First-principles data

[r2SCAN+D3(BJ)] CaBi (space group P4/mmm, No. 123), (110) surface plane, d_slab = 10.5 Å: surface energy = 0.57 J/m2